DFT results

## ordered GaSe$_{0.75}$S$_{1.25}$ [P1, #1], ε$_{biax}$ = +1.2% in the (001) plane
PET-OMat-S (machine-learned potential) results
strain energy: 1.792 meV atom⁻¹
avg. in-plane stress (+ = tension): 0.391 GPa

## Ag$_{2}$Zn [I4/mmm, #139], ε$_{biax}$ = +2.4% in the (100) plane
HSE12s results
remark: doubtful
strain energy: 3.011 meV atom⁻¹